First-principles data

When Ti6Ga2Se (space group Fm-3m) is calculated with revPBE0, the calculated bandgap energy is 0.26 eV.

We ran HISS on the (101) surface plane of SrCo2Sb2 (space group I4/mmm) (12.0-Å-thick slab) and found that its calculated bandgap energy is 0.00 eV.

We ran HISS on Ca2MgPAs (space group Cmc21) and found that its calculated bandgap energy is 2.40 eV.

We ran PBEsol+D3(BJ) on K2SrZn2Se3S (space group Cm) and found that its calculated bandgap energy is 1.67 eV.

We ran HSE06 hybrid DFT on the (110) surface of ScHf4Zn5 (space group P4/mmm) (9.2 Å film) and found that its calculated bandgap energy is 0.00 eV.

We ran HISS on MoCo8 (space group I4/mmm) and found that its calculated bandgap energy is 0.00 eV.

We ran r2SCAN meta-GGA on the (100) surface plane of diniobium trioxide (Nb2O3) (space group C2/c) (8.2-Å-thick slab) and found that its calculated bandgap energy is 0.00 eV.

When Cs4BeP2 (space group R-3m) is calculated with vdW-DF3-opt1, the calculated bandgap energy is 1.04 eV.

When AsP3 (space group Cm) is calculated with HSE06+D3(BJ) (remark: doubtful), the calculated bandgap energy is 0.40 eV.

We ran HSE06 hybrid DFT on the (100) surface plane of marcasite ferrous disulfide (space group Pnnm) (11.0-Å-thick slab) and found that its calculated bandgap energy is 0.00 eV.

We ran LC-ωPBE on ordered AlP0.625As0.375 (space group Pm) and found that its calculated bandgap energy is 6.34 eV.

We ran HSE06 hybrid DFT on Fe7Ir (space group I4/mmm) and found that its calculated bandgap energy is 0.00 eV.

When the (311) surface plane of fluorite calcium difluoride (16.3-Å-thick slab) is calculated with vdW-DF3-opt2, the calculated bandgap energy is 5.58 eV. As measured, bulk CaF2 (Fm-3m) has a band gap of 12.6 eV.

We ran HSE06 hybrid DFT on the (001) surface plane of AgAs2 (space group P21/c) (11.6-Å-thick slab) and found that its calculated bandgap energy is 0.42 eV.

When the (100) surface of In4GaAs4Sb (space group I-4m2) (6.5 Å film) is calculated with HSE06 hybrid DFT, the calculated bandgap energy is 0.53 eV.

We ran HSE03 on the (11-20) surface of SrAl (space group R-3m) (8.9 Å film) and found that its calculated bandgap energy is 0.00 eV.